Simulation summary

| compound | space group | theory | avg. NN distance at the Nb site (8 neighbors) [Å] |
|---|---|---|---|
| monoclinic intermetallic Nb₂Mo₅ | C2/m, #12 | r²SCAN | 2.780 |
| monoclinic NbPtS₂Se₂ | Cm, #8 | r2SCAN+D3(BJ) | 2.656 |